Computed values

crystal  case  functional  remark  result
amorphous oxide with a metal composition of In:Ga:Zn = 1:2:1  Ga atom (with a share of the trapped electrons; neighbours O at 1.83, 1.86 and 1.89 Å; nearest metal In at 2.70 Å; 4.4 Å from the defect) at interstitial H (charge -1; as a hydroxyl; nearest metals In at 2.6 Å, Ga at 2.6 Å, In at 2.6 Å, Ga at 2.9 Å and Ga at 3.3 Å)  HSE06 on r2SCAN geometries  such values missed their lab check; a learned potential made the glass; metals trap two of the electrons, and in HSE06 such forms are almost never as stable as charge +1; includes a lasting rearrangement of the glass  ⁷¹Ga quadrupole coupling constant (C_Q) -9.5 MHz; ηQ 0.48
amorphous oxide with a metal composition of In:Ga:Zn = 2:1:1  Ga atom (bonded to 4 O; 3.77 Å from the defect) at interstitial H (charge -1; as H on metal; nearest metals Zn at 1.7 Å, Zn at 1.7 Å, In at 2.5 Å, Ga at 3.0 Å and Zn at 3.2 Å)  LAK on r2SCAN geometries  such values missed their lab check; a learned potential made the glass; usually not the lowest form at this charge  ⁷¹Ga quadrupole coupling constant (C_Q) 22.6 MHz
amorphous oxide with a metal composition of In:Ga:Zn = 3:2:1  Ga atom (bonded to 4 O; 3.90 Å from the defect) at an O vacancy holding one H (charge -1; as H on metal; the missing O was bonded to 2 In and 2 Ga; nearest metals In at 2.0 Å, In at 2.3 Å, Ga at 2.3 Å, Ga at 2.3 Å and In at 2.9 Å)  LAK on r2SCAN geometries  such values missed their lab check; a learned potential made the glass; it may ionize in a larger cell; metals trap two of the electrons, and in HSE06 such forms are almost never as stable as charge +1; the sign means little, as η is near 1  ⁷¹Ga quadrupole coupling constant (C_Q) -16.1 MHz
low-density non-crystalline InGaZnO₄ (mass density 5.53 g/cm³)  Ga atom (bonded to 4 O; 3.83 Å from the defect) at an O vacancy (charge +2; the missing O was bonded to 1 Ga and 2 Zn; nearest metals Zn at 2.2 Å, Ga at 2.3 Å, Zn at 2.5 Å, Zn at 3.1 Å and Ga at 3.7 Å)  LAK on r2SCAN geometries  such values missed their lab check; a learned potential made the glass  ⁷¹Ga quadrupole coupling constant (C_Q) 11.0 MHz
amorphous In-Ga-Zn oxide (In:Ga:Zn = 4:1:1)  Ga atom (bonded to 4 O at 1.83 to 1.88 Å), defect-free, quenched sample 1  r²SCAN  such values missed their lab check; a learned potential made the glass  ⁷¹Ga quadrupole coupling constant (C_Q) -12.9 MHz; ηQ 0.26
amorphous oxide with a metal composition of In:Ga:Zn = 2:3:1  Ga atom (bonded to 4 O; 3.76 Å from the defect) at interstitial H (charge -1; as a hydroxyl; nearest metals Ga at 2.5 Å, In at 2.5 Å, Ga at 2.6 Å, Ga at 3.0 Å and Ga at 3.0 Å)  r²SCAN  such values missed their lab check; a learned potential made the glass; it may ionize in a larger cell; metals trap two of the electrons, and in HSE06 such forms are almost never as stable as charge +1  ⁷¹Ga quadrupole coupling constant (C_Q) 11.1 MHz; ηQ 0.44
amorphous indium gallium oxide with an atomic In:Ga ratio of 1:5  Ga atom (bonded to 4 O; to 5 O without the defect; 3.46 Å from the defect) at an O vacancy holding two H (charge 0; as two H on metals; the missing O was bonded to 1 In and 3 Ga; nearest metals Ga at 2.1 Å, Ga at 2.1 Å, In at 2.3 Å, Ga at 2.8 Å and In at 3.5 Å)  HSE06 on r2SCAN geometries  such values missed their lab check; a learned potential made the glass  ⁷¹Ga quadrupole coupling constant (C_Q) -27.2 MHz
amorphous In-Ga-Zn oxide (In:Ga:Zn = 1:1:4)  Ga atom (bonded to 4 O; 3.85 Å from the defect) at an O vacancy holding one H (charge -1; as H on metal; the missing O was bonded to 4 Zn; nearest metals Zn at 1.5 Å, Zn at 1.7 Å, In at 2.1 Å, Zn at 2.7 Å and Zn at 3.3 Å)  HSE06 on r2SCAN geometries  such values missed their lab check; a learned potential made the glass; it may ionize in a larger cell; metals trap two of the electrons, and in HSE06 such forms are almost never as stable as charge +1  ⁷¹Ga quadrupole coupling constant (C_Q) -14.5 MHz
amorphous Ga2O3  Ga atom (bonded to 5 O; 3.63 Å from the defect) at an O vacancy (charge +2; the missing O was bonded to 2 Ga; nearest metals Ga at 2.4 Å, Ga at 2.7 Å, Ga at 3.0 Å, Ga at 3.3 Å and Ga at 3.5 Å)  HSE06 on r2SCAN geometries  such values missed their lab check; a learned potential made the glass; the sign means little, as η is near 1  ⁷¹Ga quadrupole coupling constant (C_Q) -19.2 MHz
amorphous oxide with a metal composition of In:Ga:Zn = 2:2:1  Ga atom (bonded to 5 O; 3.63 Å from the defect) at interstitial H (charge -1; as H on metal; nearest metals Zn at 1.6 Å, In at 2.3 Å, In at 2.6 Å, Ga at 3.4 Å and In at 3.6 Å)  HSE06 on r2SCAN geometries  such values missed their lab check; a learned potential made the glass; usually not the lowest form at this charge  ⁷¹Ga quadrupole coupling constant (C_Q) -13.1 MHz
amorphous oxide with a metal composition of In:Ga:Zn = 5:1:3  Ga atom (bonded to 4 O; 3.13 Å from the defect) at an O vacancy (charge +2; the missing O was bonded to 2 In and 2 Zn; nearest metals Zn at 2.3 Å, In at 2.6 Å, Zn at 2.8 Å, In at 2.8 Å and Ga at 3.1 Å)  LAK on r2SCAN geometries  such values missed their lab check; a learned potential made the glass; includes a lasting rearrangement of the glass  ⁷¹Ga quadrupole coupling constant (C_Q) 10.3 MHz
amorphous oxide with a metal composition of In:Ga:Zn = 5:1:6  Ga atom (bonded to 4 O; 3.40 Å from the defect) at interstitial H (charge +1; as a hydroxyl; nearest metals Zn at 2.5 Å, Zn at 2.6 Å, In at 2.6 Å, In at 2.6 Å and In at 2.8 Å)  r²SCAN  such values missed their lab check; a learned potential made the glass  ⁷¹Ga quadrupole coupling constant (C_Q) 22.9 MHz; ηQ 0.27
amorphous Ga-Zn oxide (Ga:Zn = 2:1)  Ga atom (bonded to 4 O at 1.80 to 1.89 Å) (the higher in coupling of 2 such), defect-free, quenched sample 2  r²SCAN  such values missed their lab check; a learned potential made the glass; the sign means little, as η is near 1  ⁷¹Ga quadrupole coupling constant (C_Q) -11.0 MHz; ηQ 0.96
amorphous oxide with a metal composition of In:Ga:Zn = 4:2:3  Ga atom (bonded to 4 O at 1.82 to 1.90 Å) (the lower in coupling of 2 such), quenched, defect-free, sample ID 5  r2SCAN with semicore states  such values missed their lab check; a learned potential made the glass; the sign means little, as η is near 1  ⁷¹Ga quadrupole coupling constant (C_Q) -17.6 MHz
amorphous gallium zinc oxide with an atomic Ga:Zn ratio of 1:1  Ga atom (bonded to 4 O at 1.78 to 1.85 Å), quenched, defect-free, sample ID 1  HSE06 on r2SCAN geometries  such values missed their lab check; a learned potential made the glass  ⁷¹Ga quadrupole coupling constant (C_Q) -16.4 MHz
amorphous oxide with a metal composition of In:Ga:Zn = 3:1:1  Ga atom (bonded to 4 O; 3.72 Å from the defect) at an O vacancy holding one H (charge +1; as H on metal; the missing O was bonded to 2 In and 2 Zn; nearest metals Zn at 1.8 Å, In at 2.2 Å, Zn at 2.6 Å, In at 3.1 Å and Ga at 3.1 Å)  HSE06 on r2SCAN geometries  such values missed their lab check; a learned potential made the glass  ⁷¹Ga quadrupole coupling constant (C_Q) 26.5 MHz
amorphous indium gallium oxide with an atomic In:Ga ratio of 3:1  Ga atom (bonded to 5 O at 1.91 to 2.14 Å), quenched, defect-free, sample ID 4  r²SCAN  such values missed their lab check; a learned potential made the glass  ⁷¹Ga quadrupole coupling constant (C_Q) 23.3 MHz; ηQ 0.58
amorphous In-Ga-Zn oxide (In:Ga:Zn = 1:4:1)  Ga atom (bonded to 4 O at 1.81 to 1.85 Å), defect-free, quenched sample 2  HSE06 on r2SCAN geometries  such values missed their lab check; a learned potential made the glass  ⁷¹Ga quadrupole coupling constant (C_Q) 15.4 MHz
amorphous oxide with a metal composition of In:Ga:Zn = 10:1:1  Ga atom (bonded to 6 O; 3.67 Å from the defect) at an O vacancy holding one H (charge +1; as H on metal; the missing O was bonded to 4 In; nearest metals In at 2.0 Å, In at 2.3 Å, In at 2.6 Å, In at 2.7 Å and Ga at 3.4 Å)  LAK on r2SCAN geometries  such values missed their lab check; a learned potential made the glass; the sign means little, as η is near 1  ⁷¹Ga quadrupole coupling constant (C_Q) 13.0 MHz